Relaxed structures from a DFT study of Be on In's site next to P on In's site in InP (F-43m)

They can include metastable forms, forms that only their symmetry keeps from distorting, and reference structures, such as a clean host or a free molecule. Many lattices were held, and may come from another functional. Learned potentials proposed many of the starting structures, and made any amorphous part.

A supercell with the defect (1 Be, 30 In and 33 P atoms, net moment 1 μB), relaxed in r2SCAN:
64
Lattice="0 0 11.8134 0 11.8135 0 -11.8135 0 0" pbc="T T T"
In -2.901 2.958 0.035
In -5.893 5.886 0.011
In -2.951 8.84 0.007
In -8.859 8.873 0.005
In -11.793 0.084 0.085
In -8.948 2.939 0.058
In -0.044 5.814 0.051
P -10.351 7.357 1.447
P -4.429 1.466 1.469
P -7.432 4.433 1.498
P -4.381 7.339 1.523
P -1.458 10.288 1.507
P -7.404 10.36 1.499
P -1.323 4.228 1.616
P -10.511 1.674 1.657
In -8.947 0.068 2.917
In -5.943 2.93 2.932
In -2.884 5.757 2.929
In -2.908 0.022 2.952
Be -0.079 2.925 2.955
In -8.977 5.873 2.992
In -11.767 8.798 2.989
In -5.915 8.845 2.957
P -1.352 1.6 4.241
P -10.684 4.352 4.333
P -7.43 1.488 4.435
P -4.467 4.413 4.411
P -7.437 7.365 4.426
P -10.344 10.34 4.431
P -4.373 10.3 4.432
P -1.336 7.137 4.56
In -0.052 0.055 5.821
In -2.908 2.92 5.763
P -0.012 5.747 5.785
In -5.89 0.005 5.897
In -8.975 3.002 5.859
In -5.947 5.89 5.882
In -2.905 8.802 5.95
In -8.885 8.867 5.92
P -1.376 4.525 7.153
P -10.41 7.378 7.346
P -10.351 1.454 7.353
P -4.393 1.514 7.351
P -7.435 4.427 7.359
P -4.458 7.365 7.367
P -7.381 10.344 7.386
P -1.459 10.353 7.366
In -2.955 0.01 8.843
In -11.782 2.984 8.797
In -5.918 2.965 8.846
In -8.893 5.934 8.839
In -2.915 5.943 8.806
In -8.862 0.016 8.868
In -11.803 8.89 8.885
In -5.911 8.868 8.867
P -1.462 1.501 10.298
P -10.344 4.436 10.322
P -4.374 4.424 10.314
P -7.381 7.378 10.343
P -4.418 10.336 10.341
P -7.407 1.505 10.361
P -1.454 7.357 10.351
P -10.343 10.384 10.382
In -5.919 0.003 11.807

A supercell with the defect (1 Be, 30 In and 33 P atoms, net moment 1 μB), relaxed in HSE06:
64
Lattice="0 0 11.8134 0 11.8135 0 -11.8135 0 0" pbc="T T T"
In -2.9 2.957 0.034
In -5.892 5.885 0.01
In -2.951 8.839 0.008
In -8.859 8.873 0.006
In -11.795 0.084 0.087
In -8.948 2.938 0.059
In -0.042 5.815 0.051
P -10.351 7.358 1.45
P -4.429 1.467 1.468
P -7.433 4.434 1.498
P -4.381 7.338 1.522
P -1.459 10.288 1.508
P -7.404 10.359 1.499
P -1.324 4.23 1.613
P -10.512 1.672 1.657
In -8.948 0.067 2.918
In -5.943 2.931 2.931
In -2.885 5.754 2.929
In -2.908 0.024 2.952
Be -0.082 2.927 2.953
In -8.978 5.874 2.995
In -11.767 8.798 2.991
In -5.914 8.844 2.957
P -1.35 1.601 4.24
P -10.689 4.352 4.338
P -7.432 1.489 4.433
P -4.467 4.411 4.41
P -7.436 7.365 4.427
P -10.344 10.339 4.432
P -4.374 10.3 4.431
P -1.339 7.135 4.558
In -0.05 0.055 5.82
In -2.907 2.919 5.761
P -0.013 5.748 5.786
In -5.891 0.006 5.895
In -8.975 3 5.861
In -5.945 5.889 5.882
In -2.905 8.803 5.949
In -8.883 8.868 5.921
P -1.374 4.525 7.149
P -4.393 1.513 7.35
P -10.411 7.378 7.345
P -10.35 1.454 7.354
P -7.435 4.428 7.359
P -4.456 7.366 7.367
P -7.381 10.345 7.387
P -1.459 10.354 7.365
In -2.954 0.01 8.844
In -11.778 2.984 8.798
In -5.918 2.965 8.845
In -8.892 5.934 8.839
In -2.913 5.945 8.805
In -8.863 0.015 8.87
In -11.803 8.891 8.886
In -5.911 8.868 8.867
P -1.461 1.503 10.297
P -10.343 4.437 10.322
P -4.373 4.424 10.311
P -7.382 7.378 10.343
P -4.418 10.336 10.341
P -7.407 1.504 10.361
P -1.454 7.357 10.351
P -10.344 10.384 10.383
In -5.919 0.003 11.808

A supercell with the defect (1 Be, 30 In and 33 P atoms, net moment 1 μB), relaxed in PBEsol:
64
Lattice="0 0 11.8134 0 11.8135 0 -11.8135 0 0" pbc="T T T"
In -2.893 2.96 0.048
In -5.891 5.881 0.006
In -2.951 8.843 0.011
In -11.784 0.074 0.09
In -8.939 2.933 0.057
In -0.037 5.814 0.061
P -10.346 7.362 1.449
P -4.428 1.467 1.472
P -7.423 4.43 1.489
P -4.375 7.336 1.526
P -1.459 10.293 1.513
P -7.408 10.355 1.489
P -1.303 4.223 1.632
P -10.512 1.684 1.66
In -8.94 0.074 2.906
In -5.936 2.936 2.935
In -2.861 5.762 2.945
In -2.903 0.034 2.959
Be -0.055 2.937 2.971
In -8.965 5.865 2.981
In -11.765 8.804 2.99
In -5.912 8.849 2.952
P -1.342 1.621 4.241
P -10.646 4.359 4.32
P -7.423 1.485 4.432
P -4.457 4.419 4.414
P -7.43 7.36 4.416
P -4.374 10.306 4.428
P -10.348 10.356 4.424
P -1.32 7.165 4.586
In -0.054 0.067 5.823
In -2.896 2.937 5.778
In -8.969 3.001 5.848
P -11.796 5.791 5.842
In -5.941 5.894 5.884
In -8.904 8.851 5.888
In -5.896 11.81 5.899
In -2.913 8.81 5.952
P -1.386 4.546 7.199
P -4.394 1.513 7.349
P -10.481 7.311 7.268
P -10.355 1.467 7.353
P -7.428 4.42 7.352
P -4.458 7.368 7.373
P -7.408 10.329 7.375
P -1.465 10.363 7.362
In -11.792 2.983 8.811
In -5.917 2.96 8.848
In -8.909 5.91 8.818
In -2.929 5.939 8.827
In -8.875 0.012 8.859
In -2.96 0.015 8.85
In -5.922 8.87 8.861
In -0.015 8.872 8.866
P -1.462 1.495 10.312
P -10.345 4.432 10.33
P -4.378 4.412 10.325
P -7.396 7.367 10.324
P -4.424 10.332 10.339
P -7.412 1.494 10.354
P -1.455 7.351 10.363
P -10.355 10.367 10.359
In -5.919 0.003 11.807
In -8.864 8.869 11.802

A supercell with the defect (1 Be, 30 In and 33 P atoms, net moment 1 μB), relaxed in RPBE:
64
Lattice="0 0 11.8134 0 11.8135 0 -11.8135 0 0" pbc="T T T"
In -2.894 2.964 0.047
In -5.886 5.883 0.002
In -2.95 8.844 0.012
In -11.787 0.088 0.098
In -8.946 2.933 0.063
In -0.039 5.81 0.064
P -10.346 7.361 1.448
P -4.427 1.465 1.469
P -7.422 4.433 1.488
P -4.372 7.333 1.529
P -1.457 10.292 1.514
P -7.408 10.355 1.494
P -1.297 4.213 1.638
P -10.521 1.695 1.677
In -8.945 0.073 2.909
In -5.937 2.932 2.931
In -2.858 5.758 2.941
In -2.901 0.035 2.959
Be -0.058 2.937 2.969
In -8.971 5.859 2.983
In -11.767 8.8 2.993
In -5.913 8.844 2.954
P -1.332 1.628 4.231
P -10.663 4.344 4.307
P -7.422 1.482 4.434
P -4.459 4.418 4.413
P -7.437 7.358 4.418
P -4.37 10.302 4.429
P -10.348 10.352 4.429
P -1.317 7.154 4.589
In -0.057 0.07 5.82
In -2.892 2.934 5.773
In -8.975 3.003 5.838
P -11.791 5.779 5.83
In -5.943 5.893 5.883
In -8.907 8.848 5.9
In -2.906 8.806 5.949
In -5.892 11.808 5.897
P -1.373 4.548 7.185
P -4.392 1.517 7.348
P -7.436 4.421 7.35
P -10.489 7.315 7.276
P -10.353 1.465 7.352
P -4.458 7.368 7.37
P -7.404 10.329 7.377
P -1.464 10.364 7.363
In -11.791 2.985 8.808
In -5.921 2.963 8.846
In -8.912 5.92 8.816
In -2.92 5.941 8.817
In -8.874 0.013 8.86
In -2.961 0.015 8.85
In -5.92 8.87 8.863
In -0.01 8.879 8.876
P -1.462 1.498 10.309
P -10.344 4.434 10.328
P -4.372 4.416 10.316
P -7.395 7.367 10.325
P -4.423 10.332 10.341
P -7.415 1.499 10.357
P -1.453 7.35 10.364
P -10.356 10.378 10.371
In -5.924 0.003 11.806
In -8.863 8.872 11.802
